| crystal | case | functional | Hirshfeld charge on B [e] | Hirshfeld charge on each CH3 ligand [e] | Hirshfeld charge on the dimethyl sulfide ligand [e] |
|---|---|---|---|---|---|
| gaseous BMe3(SMe2) | name: (dimethyl sulfide)trimethylboron | ωB97X-D3(BJ) | 0.03 | -0.13 | 0.37 |